Crystal  Space group  Method  Result
Sn$_3$Ir$_2$Ti$_3$  P-62m  DFT-r2SCAN  imaginary part of the interband dielectric function at 0.5 eV 51; imaginary part of the interband dielectric function at 0.75 eV 46; imaginary part of the interband dielectric function at 1 eV 31; imaginary part of the interband dielectric function at 1.25 eV 30; imaginary part of the interband dielectric function at 1.5 eV 31; imaginary part of the interband dielectric function at 2 eV 30
RuFe$_3$Hf$_2$  P6$_3$/mmc  DFT-r2SCAN  imaginary part of the interband dielectric function at 3 eV 18; imaginary part of the interband dielectric function at 5 eV 8.4
Al$_5$AgLa$_6$  Cmmm  DFT-r2SCAN  imaginary part of the interband dielectric function at 3 eV 10; imaginary part of the interband dielectric function at 5 eV 4.8
RuCo$_4$Zr$_5$  P4/mmm  DFT-r2SCAN  imaginary part of the interband dielectric function at 3 eV 19; imaginary part of the interband dielectric function at 5 eV 12
SnAlPt$_6$  P4/mmm  DFT-r2SCAN  imaginary part of the interband dielectric function at 3 eV 15; imaginary part of the interband dielectric function at 5 eV 8.5
PtBa$_2$Si  P2$_1$/m  DFT-r2SCAN  imaginary part of the interband dielectric function at 3 eV 8.6; imaginary part of the interband dielectric function at 5 eV 5.4
Al$_3$ZnSr  Cmcm  DFT-r2SCAN  imaginary part of the interband dielectric function at 3 eV 21; imaginary part of the interband dielectric function at 5 eV 4.4
La3Pt7Cu2  R-3m  DFT-r2SCAN  imaginary part of the interband dielectric function at 0.5 eV 74; imaginary part of the interband dielectric function at 0.75 eV 49; imaginary part of the interband dielectric function at 1 eV 40; imaginary part of the interband dielectric function at 1.25 eV 36; imaginary part of the interband dielectric function at 1.5 eV 33; imaginary part of the interband dielectric function at 2 eV 21
Pd2Ag2AuIn2  C2/m  DFT-r2SCAN  imaginary part of the interband dielectric function at 0.5 eV 72; imaginary part of the interband dielectric function at 0.75 eV 44; imaginary part of the interband dielectric function at 1 eV 28; imaginary part of the interband dielectric function at 1.25 eV 20; imaginary part of the interband dielectric function at 1.5 eV 15; imaginary part of the interband dielectric function at 2 eV 9.7
Y$_2$PS  R-3m  DFT-r2SCAN  imaginary part of the interband dielectric function at 0.5 eV 0.57; imaginary part of the interband dielectric function at 0.75 eV 5.0; imaginary part of the interband dielectric function at 1 eV 2.1; imaginary part of the interband dielectric function at 1.25 eV 1.1; imaginary part of the interband dielectric function at 1.5 eV 0.64; imaginary part of the interband dielectric function at 2 eV 0.42
MgPtCu4  F-43m  DFT-r2SCAN  imaginary part of the interband dielectric function at 0.5 eV 84; imaginary part of the interband dielectric function at 0.75 eV 53; imaginary part of the interband dielectric function at 1 eV 30; imaginary part of the interband dielectric function at 1.25 eV 24; imaginary part of the interband dielectric function at 1.5 eV 23; imaginary part of the interband dielectric function at 2 eV 22
Al$_4$Pt$_3$PdBa$_2$  P-4m2  DFT-r2SCAN  imaginary part of the interband dielectric function at 3 eV 4.5; imaginary part of the interband dielectric function at 5 eV 5.2
Zn$_5$Cu$_4$Zr  P4/mmm  DFT-r2SCAN  imaginary part of the interband dielectric function at 0.5 eV 114; imaginary part of the interband dielectric function at 0.75 eV 67; imaginary part of the interband dielectric function at 1 eV 34; imaginary part of the interband dielectric function at 1.25 eV 17; imaginary part of the interband dielectric function at 1.5 eV 9.4; imaginary part of the interband dielectric function at 2 eV 5.9
In$_3$Pt$_2$Sc$_3$  P-62m  DFT-r2SCAN  imaginary part of the interband dielectric function at 3 eV 13; imaginary part of the interband dielectric function at 5 eV 8.7
Ga$_6$PdY  P4/mmm  DFT-r2SCAN  imaginary part of the interband dielectric function at 3 eV 18; imaginary part of the interband dielectric function at 5 eV 6.2
CrV$_4$  R-3m  DFT-r2SCAN  imaginary part of the interband dielectric function at 3 eV 25; imaginary part of the interband dielectric function at 5 eV 8.0
Al$_3$Rh$_4$Sc  P4/mmm  DFT-r2SCAN  imaginary part of the interband dielectric function at 0.5 eV 27; imaginary part of the interband dielectric function at 0.75 eV 22; imaginary part of the interband dielectric function at 1 eV 20; imaginary part of the interband dielectric function at 1.25 eV 22; imaginary part of the interband dielectric function at 1.5 eV 19; imaginary part of the interband dielectric function at 2 eV 18
La6RuIr2Au  R3  DFT-r2SCAN  imaginary part of the interband dielectric function at 3 eV 14; imaginary part of the interband dielectric function at 5 eV 6.8
Rh$_6$ScSi$_4$  P-6m2  DFT-r2SCAN  imaginary part of the interband dielectric function at 3 eV 14; imaginary part of the interband dielectric function at 5 eV 9.8
Pt$_3$La$_2$Ge  Pmm2  DFT-r2SCAN  imaginary part of the interband dielectric function at 0.5 eV 60; imaginary part of the interband dielectric function at 0.75 eV 51; imaginary part of the interband dielectric function at 1 eV 38; imaginary part of the interband dielectric function at 1.25 eV 29; imaginary part of the interband dielectric function at 1.5 eV 22; imaginary part of the interband dielectric function at 2 eV 14
CuLaP  P-6m2  DFT-r2SCAN  imaginary part of the interband dielectric function at 0.5 eV 0.31; imaginary part of the interband dielectric function at 0.75 eV 1.9; imaginary part of the interband dielectric function at 1 eV 6.4; imaginary part of the interband dielectric function at 1.25 eV 11; imaginary part of the interband dielectric function at 1.5 eV 15; imaginary part of the interband dielectric function at 2 eV 15
Ga$_6$Mg$_{23}$  Fm-3m  DFT-r2SCAN  imaginary part of the interband dielectric function at 3 eV 7.1; imaginary part of the interband dielectric function at 5 eV 1.5
Cu$_2$ScGe$_2$  I4/mmm  DFT-r2SCAN  imaginary part of the interband dielectric function at 3 eV 11; imaginary part of the interband dielectric function at 5 eV 9.2
MgPtAgIn  F-43m  DFT-r2SCAN  imaginary part of the interband dielectric function at 3 eV 14; imaginary part of the interband dielectric function at 5 eV 5.0
MgPd2Al  P4/mmm  DFT-r2SCAN  imaginary part of the interband dielectric function at 0.5 eV 50; imaginary part of the interband dielectric function at 0.75 eV 35; imaginary part of the interband dielectric function at 1 eV 13; imaginary part of the interband dielectric function at 1.25 eV 5.9; imaginary part of the interband dielectric function at 1.5 eV 3.6; imaginary part of the interband dielectric function at 2 eV 3.7
BiPbRb  Imm2  r2SCAN+rVV10  imaginary part of the interband dielectric function at 3 eV 3.5; imaginary part of the interband dielectric function at 5 eV 6.6
Nb5B2Sb  I4/mcm  DFT-r2SCAN  imaginary part of the interband dielectric function at 3 eV 16; imaginary part of the interband dielectric function at 5 eV 13
Pt$_9$Mg$_2$Sc  P4/mmm  DFT-r2SCAN  imaginary part of the interband dielectric function at 0.5 eV 49; imaginary part of the interband dielectric function at 0.75 eV 35; imaginary part of the interband dielectric function at 1 eV 32; imaginary part of the interband dielectric function at 1.25 eV 30; imaginary part of the interband dielectric function at 1.5 eV 26; imaginary part of the interband dielectric function at 2 eV 23
Sr4CrNb3O12  Im-3m  r2SCAN+U  imaginary part of the interband dielectric function at 3 eV 0.82; imaginary part of the interband dielectric function at 5 eV 3.3
Hf3NbGa2  Cmmm  DFT-r2SCAN  imaginary part of the interband dielectric function at 3 eV 16; imaginary part of the interband dielectric function at 5 eV 11
Ta4AuSiC2  P-6m2  DFT-r2SCAN  imaginary part of the interband dielectric function at 3 eV 16; imaginary part of the interband dielectric function at 5 eV 10
Pd4InSn  C2/m  DFT-r2SCAN  imaginary part of the interband dielectric function at 3 eV 6.5; imaginary part of the interband dielectric function at 5 eV 6.5